First-principles data

Formula  Space group  Case  Theory  Result
trigonal K2GeF6  -  +1.2% biaxial strain in the (0001) plane  PBEsol  static dielectric constant 8.1
GaZnCu2Te4  I-4  +0.5% uniaxial strain along [100]  r2SCAN  lattice parameter along the a axis 6.007 Å; unit cell dimension c 11.97 Å; density 5.941 g/cm³; average nearest-neighbor distance ⟨d_NN⟩ 2.575 Å; d_min(Zn–first shell) 2.636 Å; maximum first-shell Zn–neighbour separation r_max 2.637 Å
HgCu2GeSeS2Te  Cm  on the lattice of Cu2HgSiSeS2Te  PET-OMAD-S (machine-learned potential)  bulk modulus B_0 70 GPa
Sn2TiSe6  R-3  -  r2SCAN+rVV10  electronic density of states near the Fermi level (within about 0.2 eV) 0.194 states/eV per atom